Computed values

According to HSE06 on r2SCAN geometries, an H atom (neighbours Zn at 1.80 Å (which has 3 O), In at 1.87 Å (5 O), In at 2.38 Å (4 O); nearest O at 2.63 and 2.75 Å) at an O vacancy holding one H (charge 0; as H on metal; the missing O was bonded to 3 In and 1 Zn; nearest metals Zn at 1.9 Å, In at 2.0 Å, In at 2.3 Å, In at 2.6 Å and Zn at 3.7 Å) in amorphous oxide with a metal composition of In:Ga:Zn = 1:1:2 (remark: not checked against measurements; a learned potential made the glass; it may ionize in a larger cell; this form is never the stable one in HSE06) has an A_iso(¹H) of 57 MHz, a smallest-magnitude principal value of the ¹H hyperfine tensor of 48.8 MHz, a ¹H A-tensor principal value (middle by absolute value) of 49.8 MHz and a principal value of A(¹H) with the largest magnitude of 72.4 MHz.